r2SCAN+rVV10 predicts that a near-interface Ga dangling bond with three N back-bonds at SiO2 on both polar faces of GaN (0.7 Å into the GaN from interface 1, the Ga face, (0001), of GaN against SiO2, total charge 0, reaction: among the atoms of Ga-H + HCl, a step that breaks Ga-H and O-H and forms Ga-Cl and H-H) (remark: one path at one site in one model; not checked against measurements) has an initial-state energy EIS referenced to the isolated neutral passivated dangling bond and HCl(g) of -0.75 eV and an EFS relative to isolated neutral passivated site + HCl(g) of -0.89 eV.